Computed values

cubic SrTiO3 [Pm-3m], vanadium (V, which isn't a vacancy) on Ti's site by r²SCAN → Bader charge on V for defect charge state q = +1 2.37 e, Bader charge on V for defect charge state q = 0 2.20 e, Bader charge on V for defect charge state q = -1 2.00 e, Bader charge on V for defect charge state q = -2 1.85 e